At the HSE06 level, Ba2Cu2Cd2Te5 (C2/m) shows a bulk elastic modulus of 31 GPa.
According to MACE-MPA-0 (machine-learned potential), Ru₆SiSb (P4/mmm) has a bulk elastic modulus of 239 GPa.
At the SevenNet-l3i5 (machine-learned potential) level, In₂YKI₆ (R3) shows a bulk elastic modulus of 5 GPa.
According to LDA, TiS₂ (titanium disulphide) (P6₃mc) has a bulk elastic modulus of 51 GPa. As measured, TiS2 (P-3m1) has a bulk modulus of 45.9 GPa.
At the PET-OMat-S (machine-learned potential) level, Ce2Pd4CuGa3 (P-4m2) shows a bulk elastic modulus of 93 GPa.
According to PBEsol, ordered Rb₀.₅Cs₂.₅As (P3m1) has a bulk elastic modulus of 11 GPa.
According to r2SCAN, CsCuF6 (R-3) has a bulk elastic modulus of 16 GPa.
According to PBEsol, InCr₆P (Pm3̄) (keeping the Cr₆AlP lattice) has a bulk elastic modulus of 307 GPa.
According to HSE06, SnAg₄ (C2/m) has a bulk elastic modulus of 83 GPa.
At the r2SCAN+D3(BJ) level, C₇H₄Cl₂Se (P2₁/m) shows a bulk elastic modulus of 11 GPa.
At the PET-OMat-S (machine-learned potential) level, Hg₄ZnBeS₂Se₄ (Cm) shows a bulk elastic modulus of 51 GPa.
According to r2SCAN+D3(BJ), AlSF (P1̄) has a bulk elastic modulus of 32 GPa.
According to PET-OMat-S (machine-learned potential), Co4NiAl5 (P4/mmm) has a bulk elastic modulus of 171 GPa.
At the optPBE-vdW level, HfPd7 (Fm-3m) (at 3 GPa) shows a bulk elastic modulus of 183 GPa.
At the PBEsol level, ordered Cs₀.₅K₀.₅ZnP (P3̄m1) shows a bulk elastic modulus of 40 GPa.
At the PET-MAD-S 1.6 (machine-learned potential) level, Pd₄Au (I4/mmm) shows a bulk elastic modulus of 161 GPa.
According to SevenNet-0 (machine-learned potential), Al₆Ag₂CoRu (P3m1) has a bulk elastic modulus of 123 GPa.
At the PET-OMat-S (machine-learned potential) level, AlRuNbMg (F4̄3m) shows a bulk elastic modulus of 150 GPa.
According to r2SCAN, NiGe (nickel monogermanide) (Pm3̄m) has a bulk elastic modulus of 153 GPa.
At the r2SCAN level, ZnCuCoSr (R3m) (keeping the SrPdCuZn lattice) shows a bulk elastic modulus of 40 GPa.
At the HSE06 level, Cs2NiIClBr2 (Pm) shows a bulk elastic modulus of 8 GPa.
At the MACE-MPA-0 (machine-learned potential) level, WV₃C₄ (P4/mmm) shows a bulk elastic modulus of 343 GPa.
At the PET-OMat-S (machine-learned potential) level, ZnSr₂GeN (P2₁/m) shows a bulk elastic modulus of 45 GPa.
According to HISS, Ca3Ag2Sn (P4/mmm) (on the lattice of Ca3Ag2Ga) has a bulk elastic modulus of 43 GPa.